## initially unmodified, bare monoclinic ZrO2(-111) in which 3.0 O per square nanometre have each given way to 2 Cl, reaction O(surface) + 2 HCl(g) → 2 Cl(surface) + H2O(g), surface unit cell of 1.33 nm²
rev-vdW-DF2//r²SCAN+rVV10 results
remark: not checked against measurements
mean reaction energy (from zero up to this coverage): -1.59 eV
mean reaction energy (from 1.5 per nm² up to this coverage): -1.15 eV

## amorphous InGaZnO4 (cooled at 270 K/ps), O atom (neighbours Zn at 1.92 Å (which has 4 O), Zn at 2.03 Å (4 O), In at 2.09 Å (6 O), In at 2.28 Å (6 O); 1.77 Å from the defect) at an O vacancy (charge +2; the missing O was bonded to 1 In, 1 Ga and 2 Zn; nearest metals Zn at 1.6 Å, In at 2.3 Å, Zn at 2.3 Å, Ga at 2.7 Å and In at 3.4 Å)
LAK on r²SCAN geometries results
remark: such values missed their lab check; a learned potential made the glass; the sign means little, as η is near 1
quadrupole coupling C_Q of ¹⁷O: 1.84 MHz
field-gradient asymmetry η: 0.85